DFT results

r²SCAN run on ZnHg3Se2Cl4 (Cmc2_1) finished: density ρ = 5.72 g/cm3, energy above the lowest-energy combination of other phases = 4 meV per atom, energy of cohesion = 2.12 eV/atom
PBE run on YRS (I4/mmm) finished: density ρ = 8.74 g/cm3, energy above the lowest-energy combination of other phases = -107 meV per atom, energy of cohesion = 5.49 eV/atom, total density of states (TDOS) at E_F = 0.56 per eV per atom
r²SCAN run on gadolinium cobalt boride GdCo3B2 (P6/mmm) finished: density ρ = 9.09 g/cm3, energy above the lowest-energy combination of other phases = 37 meV per atom, energy of cohesion = 5.46 eV/atom, total density of states (TDOS) at E_F = 0.35 per eV per atom
r2SCAN+rVV10 run on cation-ordered rock salt trilithium niobate finished: heat of formation = -2.66 eV/atom
r2SCAN+rVV10 run on BaBr2F (C2/m) finished: heat of formation = -2.58 eV/atom
r²SCAN run on orthorhombic perovskite lanthanum gallium oxide finished: clamped-ion permittivity ε_∞ computed with the r2SCAN functional = 4.63
r2SCAN+rVV10 run on HfZrSe4S2 (Pm) finished: theoretical smallest direct gap = 0.82 eV
r2SCAN+rVV10 run on BaGeP2S6 (P2_1) finished: total magnetic moment per atom = 0.00 μB/atom